DFT results

* Nb2CuIn (space group #123): r2SCAN meta-GGA volume 17.1 Å3/atom
* ThOs2Ge2 (space group #139): r2SCAN meta-GGA Ge 4s PDOS per atom integrated over occupied states 1.3, mean energy of the filled germanium 4s states measured from the Fermi level -9.77 eV, Ge 4p PDOS per atom integrated over occupied states 2.8, mean energy of the filled germanium 4p states measured from the Fermi level -4.07 eV
* Sc5Ta (space group #38): r2SCAN meta-GGA intraband plasma frequency 2.47 eV, rms band velocity at the Fermi level 2.37 ×10⁵ m/s, electrical resistivity times electron MFP 19.9 ×10⁻¹⁶ Ω m², minimum unscreened plasma frequency 1.86 eV, Drude plasma energy (maximum over directions) 2.85 eV, ρ0λ along the best axis 15.2 ×10⁻¹⁶ Ω m²
* langasite Ba3Fe3NbSi2O14: r²SCAN+U electron band mass 12.00 m0
* LaZrPd6 (space group #123): r2SCAN meta-GGA (remark: metallic, and in good metals electrons carry most of the heat) ratio of bulk modulus to shear modulus 2.30, longitudinal wave speed cL 4.67 km s⁻¹, S-wave velocity VS 2.45 km s⁻¹, Debye sound velocity vD 2.74 km s⁻¹, θD 316 K, κL,min 0.80 W/m·K
* Ni11Ge2Se4 (space group P4mm): r²SCAN+rVV10 mean Ni Bader volume 10.8 Å^3, mean Ge Bader volume 12.4 Å^3, mean Se Bader volume 21.8 Å^3
* C17H18O3 (space group #2): r²SCAN+rVV10 mh at 2° to [100] 3.0 m0, effective hole mass 13° away from the [011] direction 32 m0
* Ni13Ir3 (space group #38): r2SCAN meta-GGA E_f 0.02 eV/atom
* SrAg4Sn2 (space group P42/mnm): r2SCAN meta-GGA average Bader charge of Sr 1.37 e, average Bader charge of Ag -0.22 e, average Bader charge of Sn -0.25 e
* La4MgTe7 (space group Cm): r²SCAN+rVV10 Mg–Te nearest-neighbor distance 2.94 angstrom, La–Te nearest-neighbor distance 3.14 angstrom
* Pb5ZnGa6S15 (space group #40): r2SCAN meta-GGA computed minimum vertical band gap in the presence of SOC 2.24 eV; vs experiment: band gap = 2.32 eV (orthorhombic)
* YSc5Rh4 (space group #123): r2SCAN meta-GGA small-sphere absorption in water over the 400–700 nm range 23 μm²/μm³, small-sphere absorption in water over the 700–1350 nm range 6.6 μm²/μm³